DFT results

| Formula | System | Theory | Remark | Energy of adsorption (negative = exothermic) [eV] | Adsorption energy difference from the bare surface (positive if weaker) [eV] |
|---|---|---|---|---|---|
| Ru(Me-amd)2(CO)2 adsorbed on Ru(0001) precovered with 5.7 CO per nm² | 1.59 nm² cell, Me-amd: N,N'-dimethylacetamidinate | rev-vdW-DF2 | this method missed its lab check on clean surfaces | -4.56 | 0.16 |